1. Ir_Ru in a-Ru50Zr50, average over sites: DFT-r2SCAN (remark: not checked against measurements; a learned potential made the glass; sites were chosen for an easy hop of the host's atom) energy gained on bringing a Ru vacancy from far away to a neighbouring site 0.03 eV, migration energy for exchange with a neighbouring Ru vacancy 1.14 eV
2. Ti(OiPr)4 adsorbed on amorphous InGaZnO4 with 6.9 OH per nm², associative (non-dissociative) adsorption at 0.43 nm⁻²: r2SCAN+rVV10 (remark: partly dissociated, with a bond stretched by over 18%; one small patch, and a learned potential made the glass; the surface is metastable, as it has a lower form; a bond of the surface opens) net charge of the adsorbed species by Bader partitioning -0.06 e, ΔE_vac on adsorption -0.14 eV